DFT results

r²SCAN+D3(BJ) predicts that Hf3S5Se (No. 8) has a theoretical density of 6.243 g/cm³, a mean NN distance of 2.545 Å, a length of lattice vector a of 13.48 Å, a unit cell dimension b of 3.651 Å, a unit-cell parameter c of 8.689 Å and a conventional unit-cell parameter β of 105.4 °.

PBEsol gives SnPbGe4S2Te4 (Cm) a theoretical density of 6.385 g/cm³, a mean NN distance of 2.791 Å, a length of lattice vector a of 21.96 Å, a unit cell dimension b of 4.145 Å, a unit-cell parameter c of 7.195 Å and a conventional unit-cell parameter β of 109.0 °.

PBEsol gives Ti6In2CN (No. 225) a theoretical density of 6.197 g/cm³, a mean NN distance of 2.255 Å, a length of lattice vector a of 8.349 Å, a mean bond length at the N site for 6-fold coordination of 2.078 Å and a mean bond length at the C site for 6-fold coordination of 2.096 Å.

r²SCAN gives TiMoPtAl3 (No. 38) a theoretical density of 7.731 g/cm³, a mean NN distance of 2.628 Å, a length of lattice vector a of 4.190 Å, a unit cell dimension b of 3.617 Å, a unit-cell parameter c of 11.90 Å and a ⟨dNN⟩ (Mo site, 12-fold coordination) of 2.795 Å.

r²SCAN predicts that La2IrAg (No. 123) has a theoretical density of 9.645 g/cm³, a mean NN distance of 3.185 Å, a length of lattice vector a of 5.166 Å, a unit-cell parameter c of 3.728 Å and a ⟨dNN⟩ (La site, 8-fold coordination) of 3.185 Å.

r²SCAN predicts that Ir2PdGe3 (No. 123) has a theoretical density of 13.21 g/cm³, a mean NN distance of 2.680 Å, a length of lattice vector a of 2.937 Å, a unit-cell parameter c of 10.33 Å and a mean first-shell distance at the Ge site of 2.808 Å.

HSE06+D3 gives Ir2SeSF2 (No. 6) a theoretical density of 8.822 g/cm³, a mean NN distance of 2.268 Å, a mean bond length at the S site for 3-fold coordination of 2.242 Å and a mean bond length at the Se site for 3-fold coordination of 2.357 Å.

r²SCAN predicts that InAlB2SbP3 (Pmm2) has a theoretical density of 4.226 g/cm³, a mean NN distance of 2.171 Å, a length of lattice vector a of 3.613 Å, a unit cell dimension b of 7.371 Å, a unit-cell parameter c of 5.579 Å and a mean bond length at the P site for 2-fold coordination of 2.063 Å.